Computed values

1. wurtzite gallium(III) nitride [P6$_3$mc], Be$_\text{Ga}$-P$_\text{N}$ complex, charge 0, spin 1/2, about Cs symmetry, nucleus: Ga with 4 N at 1.94 to 1.95 Å, 4.77 Å from the atom with the most spin, mean of 2 alike: DD-PBE0 on HSE06 geometries ⁶⁹Ga quadrupole coupling constant 3.19 MHz, integrated spin magnetization in the atom's Voronoi volume 0.008 electrons
2. beta-Ga2O3 [C2/m], Hg on Ga's site, charge +1, spin 1, on the Ga site with 6 O at a mean 2.00 Å, about Cs symmetry, nucleus: Ga with 6 O at 1.91 to 2.13 Å, 3.19 Å from the atom with the most spin, mean of 2 alike: DD-PBE0 on HSE06 geometries ⁶⁹Ga quadrupole coupling constant 13.8 MHz, integrated spin magnetization in the atom's Voronoi volume -0.004 electrons